Calculated properties

We ran transition-state theory on RPBE with r2SCAN+rVV10's prefactor on a single tin adatom at the B-type step edge, with its triangular microfacet, on silver (111) (remark: the same calculation in r2SCAN+rVV10 missed its lab check on barriers; the adatom is metastable, as it's lower once it enters or rearranges the surface; only a scale, as the barrier is under 3 kT) and found that its terrace hopping rate per path at 25 °C is 6.2e+11 s⁻¹, its terrace hopping rate per path at 100 °C is 7.1e+11 s⁻¹, its terrace hopping rate per path at 250 °C is 8.5e+11 s⁻¹ and its terrace hopping rate per path at 400 °C is 9.3e+11 s⁻¹.
We ran transition-state theory on r2SCAN+rVV10 on a lone Ir adatom at a step of Pt(100) whose edge runs along a close-packed row (remark: this method missed its lab check on barriers; the adatom is metastable, as it's lower once it enters or rearranges the surface; functionals disagree on its spin) and found that its terrace hopping rate per path at 25 °C is 2.4e-12 s⁻¹, its terrace hopping rate per path at 100 °C is 1.6e-07 s⁻¹, its terrace hopping rate per path at 250 °C is 0.050 s⁻¹ and its terrace hopping rate per path at 400 °C is 56 s⁻¹.